{"formula": "CoPt6In", "sg": "P4/mmm", "case": "(001) in-plane biaxial strain of +1%", "xc": "PBEsol", "remark": "not the ground state", "volume [Å³ per atom]": 15}